Relaxed structures from a DFT study of Ni on Ga's site at the P core of the 30° Shockley partial in GaP (F-43m)

They can include metastable forms and reference structures, such as a clean host or a free molecule. Learned potentials proposed many of the starting structures, and made any amorphous part.

The defect in the dipole's cell (Ga287NiP288, charge -2, net moment 1 μB), relaxed in r2SCAN:
576
Lattice="20.6184 -18.908 0.9328 19.5518 18.908 -0.8187 0 0 15.4207" pbc="T T T"
P 12.013 9.042 -0.342
Ga 27.621 9.844 -0.277
P 16.532 5.895 -0.174
Ga 25.44 6.678 -0.197
P 18.738 9.031 -0.156
P 25.412 9.033 -0.201
Ga 14.256 9.822 -0.222
Ga 20.965 9.815 -0.15
P 14.285 12.189 -0.198
P 21.068 2.742 -0.066
Ga 16.588 3.537 -0.11
Ga 23.284 3.531 -0.091
P 23.223 5.889 -0.145
Ga 18.761 6.673 -0.143
P 20.967 12.17 -0.117
Ga 16.528 12.97 -0.125
Ga 23.189 12.962 -0.143
P 23.209 15.308 -0.073
Ga 14.608 0.394 0.047
Ga 21.174 0.383 0.045
P 16.593 15.331 -0.043
Ga 18.839 16.132 -0.017
P 12.46 -0.434 0.131
Ga 25.826 -2.748 0.231
Ga 12.47 -2.794 0.27
P 28.167 -6.674 0.391
P 30.425 -3.449 0.389
Ga 10.307 -6.024 0.451
Ga 30.406 -5.838 0.482
P 10.325 -3.714 0.464
P 8.067 -6.729 0.57
Ga 5.855 -2.759 0.67
Ga 32.694 -2.701 0.826
P 5.997 -0.443 0.941
Ga 3.851 0.37 0.951
P 39.646 -0.409 1.062
Ga 37.447 0.394 1.118
P 32.869 -0.354 1.228
P 4.096 2.736 1.177
Ga 6.4 3.434 1.331
P 6.401 5.846 1.349
Ga 33.167 3.605 1.441
P 33.202 5.955 1.476
Ga 8.637 6.647 1.514
P 9.085 -0.474 1.625
P 10.978 2.699 1.642
P 30.954 2.888 1.608
Ga 28.759 6.737 1.609
P 28.742 9.08 1.629
Ga 10.891 9.856 1.561
Ga 13.19 3.526 1.733
P 13.161 5.894 1.661
P 26.56 5.904 1.722
Ga 15.394 6.676 1.739
P 15.385 9.04 1.718
Ga 24.302 9.823 1.736
P 17.72 2.747 1.841
P 24.405 2.747 1.84
Ga 26.614 3.543 1.776
P 19.884 5.888 1.793
Ga 22.107 6.674 1.783
P 22.081 9.031 1.773
Ga 17.62 9.821 1.769
P 17.637 12.182 1.804
P 24.299 12.174 1.765
Ga 19.869 12.972 1.821
P 28.887 -0.39 1.882
Ga 24.532 0.388 1.937
Ga 19.942 3.53 1.85
P 19.92 15.329 1.902
Ga 22.152 16.135 1.886
P 15.642 -0.397 2.03
P 22.32 -0.405 1.973
Ga 11.226 0.349 1.965
Ga 17.849 0.391 1.99
P 18.018 -16.144 2.123
Ga 20.249 -15.354 2.096
P 20.231 -3.546 2.107
Ga 15.763 -2.755 2.13
Ga 22.454 -2.763 2.11
P 20.304 -12.989 2.169
Ga 15.867 -12.181 2.222
Ga 22.543 -12.212 2.186
P 15.868 -9.825 2.244
P 22.555 -9.844 2.208
Ga 18.09 -9.045 2.204
P 18.066 -6.686 2.186
P 24.779 -6.696 2.223
Ga 20.29 -5.905 2.173
P 13.561 -3.553 2.215
P 26.972 -3.537 2.199
Ga 29.204 -2.71 2.24
Ga 30.941 0.629 2.24
Ga 24.793 -9.063 2.253
Ga 13.604 -5.91 2.259
Ga 27.015 -5.901 2.291
Ga 9.145 -2.762 2.282
P 29.28 -9.871 2.396
Ga 11.416 -9.061 2.368
P 11.398 -6.714 2.393
P 31.532 -6.667 2.444
Ga 6.959 -5.922 2.51
P 6.961 -3.59 2.554
Ni 7.257 0.376 2.614
Ga 33.785 -5.911 2.652
P 33.839 -3.548 2.735
Ga 36.106 -2.777 2.826
P 2.741 -0.412 2.869
Ga 0.555 0.395 2.917
P 36.339 -0.417 3.028
Ga 34.148 0.364 3.125
P 7.55 2.544 3.215
P 34.251 2.756 3.326
Ga 32.098 6.727 3.423
Ga 9.718 3.442 3.48
Ga 29.887 3.699 3.547
P 9.787 5.844 3.465
P 29.859 6.022 3.537
P 12.019 9.051 3.515
Ga 12.009 6.669 3.562
Ga 14.258 9.832 3.634
Ga 27.632 9.848 3.574
P 14.343 2.744 3.702
P 27.727 2.759 3.697
Ga 16.576 3.526 3.748
P 16.526 5.889 3.682
P 23.23 5.892 3.709
Ga 18.757 6.672 3.713
Ga 25.447 6.687 3.655
P 18.741 9.033 3.699
P 25.418 9.043 3.652
Ga 20.969 9.823 3.704
P 14.28 12.199 3.661
P 20.983 12.182 3.736
Ga 16.522 12.974 3.734
Ga 23.209 12.986 3.706
Ga 27.801 0.375 3.826
P 21.073 2.744 3.786
Ga 23.287 3.533 3.761
P 16.577 15.334 3.823
P 23.267 15.341 3.779
Ga 18.819 16.132 3.842
P 18.999 -0.402 3.909
P 25.604 -0.405 3.903
Ga 14.446 0.391 3.922
Ga 21.205 0.386 3.891
P 21.346 -16.144 4.016
Ga 23.603 -15.369 4.033
Ga 19.108 -2.76 4.025
P 12.209 -0.411 4.016
Ga 16.91 -15.35 4.066
P 16.966 -12.984 4.133
P 23.654 -12.996 4.113
Ga 19.192 -12.201 4.103
P 19.202 -9.836 4.129
Ga 21.433 -9.056 4.13
P 21.412 -6.692 4.11
Ga 16.949 -5.905 4.115
Ga 23.644 -5.913 4.135
P 23.586 -3.552 4.061
P 16.896 -3.547 4.053
Ga 12.415 -2.759 4.128
Ga 25.816 -2.757 4.093
Ga 25.904 -12.22 4.178
P 25.92 -9.843 4.193
Ga 14.758 -9.046 4.182
P 14.735 -6.693 4.17
P 28.172 -6.668 4.245
P 30.44 -3.444 4.239
P 12.545 -9.839 4.263
Ga 28.162 -9.051 4.296
Ga 10.248 -5.868 4.301
Ga 30.412 -5.834 4.334
P 10.194 -3.483 4.292
P 8.058 -6.711 4.42
Ga 5.933 -2.687 4.514
P 6.212 -0.338 4.492
Ga 32.732 -2.732 4.669
Ga 31.009 0.626 4.721
Ga 3.99 0.373 4.76
P 39.582 -0.407 4.932
Ga 37.387 0.397 5.002
P 4.117 2.753 5.014
Ga 6.407 3.512 5.029
P 33.059 -0.41 5.073
P 6.402 5.891 5.179
Ga 33.188 3.611 5.276
P 33.21 5.959 5.331
Ga 8.645 6.66 5.346
P 30.99 2.872 5.424
Ga 10.893 9.862 5.414
P 10.942 2.68 5.501
P 13.15 5.876 5.519
Ga 28.755 6.743 5.488
P 28.741 9.085 5.491
Ga 13.178 3.502 5.6
Ga 26.606 3.546 5.612
P 19.885 5.888 5.646
P 26.556 5.907 5.577
Ga 15.387 6.667 5.594
Ga 22.108 6.673 5.636
P 15.382 9.033 5.571
P 22.08 9.03 5.627
Ga 17.619 9.817 5.623
Ga 24.3 9.817 5.59
P 24.29 12.169 5.622
P 29.064 -0.34 5.727
P 17.726 2.747 5.692
P 24.398 2.747 5.696
Ga 19.947 3.529 5.703
P 17.64 12.179 5.655
Ga 19.872 12.972 5.67
P 19.926 15.331 5.747
Ga 22.157 16.143 5.715
P 15.661 -0.403 5.821
P 22.299 -0.407 5.843
Ga 17.864 0.39 5.809
Ga 24.501 0.387 5.817
Ga 20.236 -15.35 5.949
P 18.003 -16.142 5.981
P 20.299 -12.985 6.024
Ga 22.537 -12.203 6.034
P 18.065 -6.686 6.046
Ga 20.289 -5.907 6.031
P 13.565 -3.563 6.032
P 20.228 -3.547 5.968
Ga 15.768 -2.76 5.967
Ga 22.45 -2.765 5.969
Ga 11.153 0.369 6.024
Ga 15.873 -12.179 6.076
P 15.87 -9.823 6.103
P 22.555 -9.836 6.062
Ga 24.794 -9.055 6.108
Ga 18.092 -9.045 6.062
P 24.786 -6.686 6.078
Ga 13.61 -5.918 6.097
Ga 27.025 -5.888 6.145
P 26.994 -3.519 6.052
Ga 29.233 -2.677 6.088
P 29.283 -9.862 6.25
Ga 11.416 -9.065 6.188
P 11.399 -6.718 6.176
P 31.531 -6.663 6.301
Ga 6.948 -5.941 6.365
P 6.937 -3.598 6.427
Ga 9.15 -2.87 6.354
Ga 33.781 -5.907 6.518
P 33.826 -3.542 6.615
Ga 7.031 0.389 6.6
Ga 36.09 -2.764 6.694
P 2.759 -0.398 6.652
Ga 0.566 0.399 6.729
P 36.269 -0.4 6.926
P 9.131 -0.583 7.039
Ga 34.061 0.422 7.048
P 7.461 2.722 7.028
P 34.238 2.788 7.192
Ga 9.743 3.448 7.345
P 9.765 5.842 7.319
Ga 32.091 6.732 7.276
Ga 29.895 3.595 7.382
P 29.875 5.953 7.383
Ga 12.003 6.661 7.416
P 12.014 9.044 7.368
Ga 27.62 9.841 7.429
P 27.71 2.775 7.542
P 16.533 5.896 7.536
Ga 25.44 6.677 7.513
P 25.411 9.032 7.507
Ga 14.257 9.822 7.487
P 14.285 12.19 7.513
Ga 27.878 0.421 7.619
P 14.371 2.742 7.556
P 21.069 2.741 7.644
Ga 16.592 3.537 7.601
Ga 23.285 3.531 7.619
P 23.223 5.889 7.565
Ga 18.762 6.675 7.567
P 18.74 9.034 7.554
Ga 20.968 9.819 7.559
P 20.97 12.177 7.593
Ga 16.528 12.971 7.584
Ga 23.193 12.967 7.562
P 23.213 15.322 7.633
P 25.664 -0.393 7.73
P 16.592 15.332 7.669
Ga 18.836 16.134 7.692
P 12.459 -0.44 7.834
P 18.961 -0.401 7.771
Ga 14.613 0.394 7.757
Ga 21.175 0.382 7.754
P 21.35 -16.14 7.861
Ga 23.602 -15.354 7.86
Ga 16.909 -15.346 7.929
P 16.879 -3.543 7.909
P 23.595 -3.546 7.914
Ga 19.096 -2.759 7.881
Ga 25.826 -2.748 7.941
P 16.966 -12.981 7.992
P 23.652 -12.988 7.961
Ga 19.192 -12.199 7.96
Ga 25.9 -12.219 8.024
P 19.205 -9.835 7.985
P 25.919 -9.843 8.049
Ga 21.435 -9.054 7.986
Ga 14.748 -9.045 8.038
P 14.721 -6.688 8.027
P 21.417 -6.691 7.965
Ga 16.939 -5.903 7.971
Ga 23.649 -5.908 7.99
Ga 12.483 -2.804 7.978
P 12.526 -9.82 8.117
P 28.168 -6.67 8.102
P 10.337 -3.737 8.149
P 30.425 -3.447 8.1
Ga 28.16 -9.052 8.15
Ga 10.312 -6.048 8.152
Ga 30.407 -5.835 8.192
P 8.065 -6.728 8.269
Ga 5.868 -2.778 8.383
Ga 32.694 -2.7 8.537
P 5.911 -0.406 8.515
Ga 3.761 0.412 8.639
P 39.639 -0.406 8.774
Ga 37.441 0.395 8.832
P 32.869 -0.353 8.939
P 4.064 2.766 8.874
Ga 6.342 3.526 8.939
P 6.387 5.896 9.042
Ga 33.167 3.606 9.152
P 33.202 5.956 9.186
Ga 8.64 6.652 9.213
P 9.201 -0.597 9.306
P 10.982 2.695 9.339
P 30.954 2.889 9.319
Ga 28.76 6.734 9.318
P 28.743 9.078 9.335
Ga 10.892 9.856 9.27
Ga 13.206 3.524 9.445
P 13.159 5.89 9.37
P 26.56 5.903 9.432
Ga 15.395 6.675 9.449
P 15.384 9.039 9.428
Ga 24.302 9.817 9.445
P 24.405 2.747 9.549
Ga 26.615 3.542 9.486
P 19.884 5.888 9.503
Ga 22.107 6.673 9.493
P 22.08 9.03 9.483
Ga 17.62 9.82 9.48
P 17.637 12.182 9.514
P 24.296 12.17 9.473
Ga 19.869 12.971 9.532
P 28.887 -0.39 9.593
Ga 24.532 0.388 9.647
P 17.723 2.746 9.552
Ga 19.945 3.529 9.56
P 19.919 15.33 9.612
Ga 22.151 16.13 9.593
P 15.646 -0.4 9.738
P 22.321 -0.406 9.683
Ga 11.295 0.368 9.693
Ga 17.854 0.39 9.699
P 18.015 -16.142 9.833
Ga 20.245 -15.35 9.802
P 20.231 -3.547 9.817
Ga 15.77 -2.758 9.839
Ga 22.455 -2.764 9.821
P 20.302 -12.986 9.879
Ga 15.868 -12.182 9.933
Ga 22.538 -12.206 9.893
P 22.553 -9.84 9.919
Ga 18.091 -9.046 9.915
P 18.066 -6.687 9.897
P 24.778 -6.693 9.935
Ga 20.29 -5.907 9.884
P 13.567 -3.56 9.924
P 26.972 -3.536 9.911
P 15.868 -9.825 9.954
Ga 24.791 -9.059 9.965
Ga 13.609 -5.917 9.968
Ga 27.014 -5.9 10.003
Ga 9.186 -2.882 10.004
Ga 29.204 -2.709 9.951
Ga 30.941 0.63 9.951
P 29.279 -9.868 10.106
Ga 11.419 -9.069 10.076
P 11.402 -6.722 10.1
P 31.532 -6.668 10.155
Ga 6.959 -5.952 10.215
P 6.971 -3.606 10.26
Ga 7.2 0.382 10.339
Ga 33.784 -5.912 10.363
P 33.838 -3.548 10.446
Ga 36.105 -2.777 10.537
P 2.733 -0.411 10.577
Ga 0.54 0.397 10.632
P 36.338 -0.417 10.742
Ga 34.147 0.364 10.838
P 7.499 2.701 10.866
P 34.251 2.756 11.037
Ga 32.098 6.727 11.135
Ga 9.778 3.432 11.2
P 9.773 5.829 11.174
P 29.858 6.023 11.248
P 12.013 9.041 11.225
Ga 29.887 3.7 11.258
Ga 12.008 6.657 11.274
Ga 14.254 9.825 11.344
Ga 27.634 9.84 11.282
P 14.348 2.741 11.415
P 27.727 2.759 11.407
P 16.526 5.888 11.393
P 23.23 5.891 11.419
Ga 18.758 6.671 11.424
Ga 25.447 6.685 11.365
P 18.74 9.032 11.409
P 25.417 9.04 11.362
Ga 20.969 9.82 11.415
P 14.277 12.195 11.371
P 20.981 12.18 11.447
Ga 16.521 12.971 11.445
Ga 23.208 12.972 11.42
Ga 27.8 0.376 11.536
P 21.074 2.743 11.497
Ga 16.581 3.526 11.46
Ga 23.288 3.532 11.472
P 16.575 15.332 11.533
P 23.258 15.33 11.488
P 19.001 -0.403 11.618
P 25.604 -0.405 11.614
Ga 14.463 0.388 11.636
Ga 21.206 0.386 11.601
Ga 18.818 16.13 11.554
P 21.339 -16.142 11.727
Ga 23.587 -15.354 11.746
Ga 19.109 -2.761 11.735
P 12.226 -0.416 11.738
Ga 16.911 -15.35 11.779
P 16.966 -12.984 11.846
P 23.647 -12.989 11.826
Ga 19.192 -12.2 11.816
P 19.202 -9.836 11.841
Ga 21.433 -9.056 11.844
P 21.411 -6.693 11.822
Ga 16.95 -5.906 11.825
Ga 23.644 -5.914 11.849
P 23.586 -3.553 11.773
P 16.897 -3.548 11.764
Ga 12.43 -2.769 11.84
Ga 25.815 -2.756 11.804
Ga 25.894 -12.215 11.897
P 25.918 -9.842 11.907
Ga 14.758 -9.047 11.893
P 14.735 -6.694 11.882
P 30.439 -3.445 11.95
P 12.544 -9.838 11.976
Ga 28.162 -9.053 12.009
P 28.171 -6.67 11.956
Ga 10.259 -5.893 12.017
Ga 30.412 -5.835 12.045
P 10.215 -3.51 12.024
P 8.062 -6.72 12.128
Ga 5.94 -2.788 12.243
P 6.188 -0.43 12.346
Ga 32.731 -2.732 12.38
Ga 31.008 0.626 12.433
Ga 3.95 0.379 12.471
P 39.586 -0.409 12.65
Ga 37.388 0.396 12.716
P 4.099 2.747 12.725
P 33.058 -0.411 12.785
Ga 6.366 3.504 12.813
P 6.399 5.881 12.891
Ga 33.188 3.612 12.987
P 33.209 5.96 13.043
P 30.989 2.873 13.135
Ga 8.646 6.649 13.07
Ga 10.891 9.857 13.126
P 10.941 2.671 13.222
P 13.148 5.874 13.231
Ga 28.755 6.744 13.199
P 28.741 9.085 13.203
Ga 13.182 3.501 13.311
Ga 26.606 3.547 13.323
P 26.555 5.908 13.288
Ga 15.387 6.666 13.305
Ga 22.108 6.671 13.346
P 15.381 9.032 13.281
P 22.079 9.027 13.338
Ga 17.618 9.815 13.334
Ga 24.3 9.813 13.301
P 24.291 12.163 13.336
P 29.063 -0.34 13.438
P 17.727 2.746 13.403
P 24.398 2.747 13.406
Ga 19.947 3.529 13.413
P 19.885 5.887 13.356
P 17.638 12.177 13.365
Ga 19.872 12.969 13.384
Ga 22.159 16.134 13.438
P 15.668 -0.404 13.536
Ga 17.869 0.39 13.52
Ga 24.501 0.388 13.528
P 19.926 15.329 13.456
P 22.298 -0.407 13.554
P 18.004 -16.142 13.694
Ga 20.239 -15.351 13.669
P 20.3 -12.987 13.738
Ga 20.288 -5.907 13.743
P 20.227 -3.547 13.679
Ga 15.769 -2.761 13.679
Ga 22.45 -2.764 13.68
Ga 11.146 0.35 13.742
Ga 15.872 -12.178 13.788
Ga 22.538 -12.206 13.758
P 15.869 -9.822 13.815
P 22.555 -9.839 13.776
Ga 24.796 -9.061 13.827
Ga 18.091 -9.045 13.774
P 18.064 -6.686 13.758
P 24.787 -6.691 13.791
Ga 13.61 -5.917 13.809
P 13.567 -3.562 13.75
P 26.994 -3.52 13.762
Ga 29.232 -2.678 13.798
Ga 11.416 -9.064 13.903
P 11.4 -6.718 13.901
Ga 27.024 -5.889 13.857
P 29.281 -9.871 13.96
P 31.529 -6.667 14.011
Ga 6.955 -5.962 14.083
Ga 9.154 -2.865 14.075
Ga 33.78 -5.909 14.228
P 6.951 -3.63 14.157
P 33.826 -3.545 14.324
Ga 36.089 -2.766 14.405
P 2.785 -0.41 14.379
Ga 0.586 0.394 14.444
Ga 7.06 0.36 14.446
P 36.269 -0.402 14.637
P 9.163 -0.594 14.751
Ga 34.061 0.422 14.758
P 7.463 2.701 14.759
P 34.239 2.787 14.903
P 9.764 5.835 15.036
Ga 32.09 6.734 14.988
Ga 9.747 3.438 15.079
Ga 29.894 3.596 15.093
P 29.874 5.954 15.095
Ga 12 6.659 15.131
Ga 27.877 0.421 15.33
P 14.368 2.743 15.269
P 27.709 2.775 15.252
P 25.664 -0.393 15.441
P 18.961 -0.4 15.483
P 21.357 -16.146 15.576
Ga 23.613 -15.372 15.61
Ga 16.91 -15.346 15.641
P 16.879 -3.542 15.622
P 23.595 -3.546 15.624
Ga 19.094 -2.758 15.592
P 16.965 -12.981 15.703
P 23.658 -13.001 15.677
Ga 19.192 -12.2 15.673
P 19.205 -9.835 15.696
Ga 21.435 -9.055 15.699
Ga 14.747 -9.043 15.75
P 14.719 -6.686 15.74
P 21.417 -6.691 15.676
Ga 16.938 -5.901 15.683
Ga 23.649 -5.908 15.701
Ga 25.911 -12.245 15.765
P 25.923 -9.861 15.764
P 12.525 -9.819 15.831
Ga 28.16 -9.058 15.864
